DFT results

formula  symmetry  system  theory  remark  directionally averaged hole effective mass (harmonic mean) [m₀]
BaMgY2O5  Immm  -  vdW-DF-cx  doubtful  1.423
SnSSe  P63mc  sheet, 1 layer  r2SCAN+D3(BJ)  -  0.388
BiBr6Rh  C2  nanosheet, 3-layer  r2SCAN+rVV10  doubtful  2.938
CdMg2Se4Zn  I-42m  -  TM  -  0.389
Na2PtTe2  Cmc2_1  -  BEEF-vdW  -  0.774
Mg4SSe2SnTe2  Pm  -  SCAN  -  0.617
O6Sc2SnSr  R3  -  HLE16  -  2.812
Sr2CdGe2OS6  P-421m  -  r2SCAN meta-GGA  doubtful  1.344